| formula | symmetry | theory | remark | formation energy referenced to the Pnnm phases of Mg3B2O6 and Be3B2O6 [meV per atom] |
|---|---|---|---|---|
| MgBe5B4O12 | P2/m, #10 | PW91 | doubtful: it includes the strain energy of another functional's geometry | 51.79 |